Computed values

According to r2SCAN+rVV10, the (111) surface of Ba3SrS4 in P4/mmm (ending in BaS over BaS and SrS, from the bulk band edges) has an IP of 4.63 eV.
At the DFT-HSE06 level, the (1 1 2) facet of ordered AlAs0.5P0.5 in P-4m2, tetragonal (Al2AsP termination above Al2AsP, from the bulk band edges) shows an IP of 5.96 eV.
At the DFT-r2SCAN level, the (1 0 0) facet of Ba3Zn5In2O11 in F-43m, cubic (a half layer of Zn termination above Ba, from the bulk band edges) shows an IP of 3.92 eV.
According to DFT-r2SCAN, the (001) surface of SrCuO2(O2) in P-1 (ending in O over O and SrO, from the bulk band edges) has an IP of 5.20 eV.
According to DFT-HSE06, the (1 1 0) facet of maricite-type AgMgVO4 (O termination above O, from the bulk band edges) has an IP of 7.85 eV.
According to DFT-HSE06, the (1 1 0) facet of NbVO4 in I41md, tetragonal (2 O termination above NbV, from the bulk band edges) has an IP of 7.26 eV.
At the DFT-HSE06 level, the (100) surface of SrBi2Ta2O9 in Aea2 (ending in half a plane of O over SrBi2Ta2O3, from the bulk band edges) shows an IP of 7.80 eV.
According to DFT-r2SCAN, the (10-12) surface of hexagonal BaTiO3 in P63/mmc (ending in 2 O over Ba3O3 (out of Ba4O4), Ti and O, from the bulk band edges) has an IP of 4.99 eV.
According to DFT-r2SCAN, the (011) surface of RuP2O7 in P-1 (ending in half a plane of O over P, half a plane of O and 2 O, from the bulk band edges) has an IP of 8.14 eV.
According to r2SCAN+rVV10, the (1 0 0) facet of ordered CdTe0.75S0.25 in Pmm2, orthorhombic (Cd2Te2 termination above Cd2TeS, from the bulk band edges) has an IP of 5.59 eV.
According to DFT-HSE06, the (10-14) surface of SrZr(BO3)2 in R-3 (ending in O over O and SrZrB2O2, from the bulk band edges) has an IP of 7.80 eV.
At the r2SCAN+U level, the (10-1) surface of AgMo3O6(PO4)2 in P21/m (ending in Ag (out of AgMo) over 2 O, Mo, O, O, O, O, Mo (out of AgMo) and P, from the bulk band edges) shows an IP of 6.44 eV.